Within CCSD(T)//ωB97X-D3(BJ), the gas-phase dissociative ionization e⁻ + InH2(NEt2) → InH(NEt2) + H⁺ + 2 e⁻ (remark: not checked against measurements) is found to have a thermochemical threshold E_th(0 K) of 16.64 eV.
the reaction cod* → cyclo[CH2CH2CHCHCH2CHCHCH]* + H* on Cu(111) (cod: 1,5-cyclooctadiene) was studied in RPBE//rev-vdW-DF2 (remark: the reactant is unbound in this method, so this means little), where its reaction barrier measured from the adsorbed reactant equals 1.26 eV.
A vacancy on O's site in beta-Ga2O3 in C2/m (threefold (two octahedral Ga neighbors) O site, neutral, 1e20 defects/cm³, averaged over directions) was studied in r2SCAN + T-matrix and Boltzmann transport (remark: this method missed its lab check; a lower structure may have been missed; this charge state may not be the stable one), where its lattice contribution to the thermal conductivity at 200 K equals 22.8 W/(m·K), its lattice contribution to the thermal conductivity at 400 K equals 11.3 W/(m·K) and its lattice contribution to the thermal conductivity at 600 K equals 7.62 W/(m·K).
Pb3Lu in Pm-3m (r2SCAN-relaxed structure) was studied in LAK + Boltzmann transport with a constant relaxation time (remark: the same calculation in r2SCAN missed its lab check on Hall coefficients for a constant mean free path), where its ordinary Hall coefficient R_0 in the weak-field limit at 295 K (negative for electron-like carriers) equals 0.935 ×10⁻¹⁰ m³/C.
Within RPBE//rev-vdW-DF2, the reaction Ti(N(CH3)2)3* → Ti(N(CH3)2)2* + N(CH3)2* on N/Ti-terminated TiN(100) (remark: this method puts whole depositions too far uphill) is found to have an energy change of the surface reaction, each species adsorbed on its own of 0.68 eV.
Within DFT-HSE06, indium substituting for zirconium in monoclinic zirconium oxide in P21/c (atoms exchanged with reservoirs of the pure elements) (remark: a hybrid suits this metal reservoir poorly; not checked against measurements) is found to have a defect formation energy at mid-gap of 6.65 eV, a thermodynamically stable charge state at E_F = E_VBM + E_g/2 of -1 e and a formation energy E_f of the defect with charge -1 for a Fermi level at the top of the valence band of 9.28 eV.
the breaking of the In-P bond in a cluster model of InP, In(OH)2(H2O)-PH2, on reaction with HF in the aqueous phase (3 extra explicit H2O, [etchant] = 1 M, incoming ligand coordinates to the metal first) was studied in ωB97M-V/SMD//B3LYP-D4 (remark: this method missed its lab check; the metal has fewer neighbors than in many solids, so may react far more easily than its film; the metal may hold too few waters; ωB97M-V's barriers on metals are below measured ones), where its maximum Gibbs energy rise from the reactants or any on- or off-path minimum to a later transition state at 25 °C equals 82.2 kJ mol⁻¹ and its log10 of the pseudo-first-order Eyring rate constant per bond in s⁻¹ at 25 °C and 1 mol/L etchant equals -1.6.
Within HSE06 on r2SCAN geometries, an O atom (bonded to 2 In and 2 Zn; 3.41 Å from the defect) at interstitial H (charge +1; as a hydroxyl; nearest metals In at 2.6 Å, In at 2.7 Å, Zn at 2.8 Å, Zn at 3.0 Å and In at 3.1 Å) in low-density a-InGaZnO4 model with ρ = 5.53 g·cm⁻³ (remark: such values missed their lab check; a learned potential made the glass) is found to have an oxygen-17 quadrupolar coupling C_Q of -1.37 MHz.